DFT results

At the PBEsol level, the (110) face of SnCaSr (space group F-43m) (16.3 Å slab) shows a VBM depth below vacuum of 3.29 eV.

At the r2SCAN level, a sheet of SnGeBi4Te8 shows a VBM depth below vacuum of 5.11 eV.

At the r²SCAN+D3(BJ) level, a two-dimensional crystal of PtSSe (space group C2/m) (3 ML) shows a VBM depth below vacuum of 5.52 eV.

According to r²SCAN+D3(BJ), a two-dimensional crystal of SnCu2Cl6 (space group R3) (layer count 1) has a VBM depth below vacuum of 6.09 eV.

According to r2SCAN, the (010) face of Na3Sr2CaSb2Bi (space group Amm2) (7.0 Å slab) has a VBM depth below vacuum of 2.97 eV.

According to HSEsol, the (101) face of Ra2TeH2 (space group I4/mmm) (8.5 Å slab) has a VBM depth below vacuum of 3.16 eV.

At the HLE16 level, the (10-11) face of ilmenite-type SnZnO3 (space group R-3) (17.5 Å slab) shows a VBM depth below vacuum of 8.23 eV.

According to rev-vdW-DF2, a two-dimensional crystal of SnW2S4Se2 (space group Cm) (2 ML) (remark: doubtful) has a VBM depth below vacuum of 5.68 eV.

According to HSE06, substitutional tellurium on the bromine site (Te(Br)) (next to 3 Mn) in a sheet of Mn2PbBr6 (sublattice concentration 1/18) has a VBM depth below vacuum of 6.41 eV.

According to HSE06+D3(BJ), a two-dimensional crystal of As (space group P-3m1) (4 ML) has a VBM depth below vacuum of 4.82 eV.

According to rev-vdW-DF2, a two-dimensional crystal of ZrGeSSe3 (space group Cmc21) (2 ML) has a VBM depth below vacuum of 5.15 eV.

According to r²SCAN+D3(BJ)-ATM, the (11-20) face of Zn2SrF6 (space group P-31m) (5.3 Å slab) has a VBM depth below vacuum of 8.27 eV.